| Crystal | Symmetry | System | Theory | Remark | Result |
|---|---|---|---|---|---|
| Mn_Mo–H_ad complex in free-standing monolayer 2H-MoTe$_{2}$ | - | - | hybrid DFT (HSE06) | the same atoms are lower as another defect; such sites, shapes and spins missed their lab check | net Bader charge of Mn in the 0 charge state 0.80 e; nearest-neighbour H–Te distance in charge state 0 1.69 Å; z(H) − z(outer atomic plane), charge state q = 0 1.34 Å; net Bader charge of H in the 0 charge state -0.23 e; nearest-neighbour Mn–Te distance in charge state -1 2.61 Å; net Bader charge of Mn in the -1 charge state 0.80 e |
| ordered Ga$_{0.125}$Al$_{0.875}$N | #8 | Mn at an interstitial site (Mn$_{i}$), ordered alloy | DFT (r2SCAN) | - | Q$_{Bader}$(Mn), q = +4 1.48 e; Q$_{Bader}$(Mn), q = +3 1.17 e; Q$_{Bader}$(Mn), q = +1 0.36 e; Q$_{Bader}$(Mn), q = 0 0.32 e; Q$_{Bader}$(Mn), q = -2 0.24 e |
| hexagonal lanthana | #164 | Mn at an interstitial site (Mn$_{i}$) | DFT (r2SCAN) | - | Q$_{Bader}$(Mn), q = +5 1.92 e; Q$_{Bader}$(Mn), q = +4 1.86 e; Q$_{Bader}$(Mn), q = +3 1.66 e; Q$_{Bader}$(Mn), q = +2 1.36 e; Q$_{Bader}$(Mn), q = +1 0.92 e; Q$_{Bader}$(Mn), q = -1 0.12 e |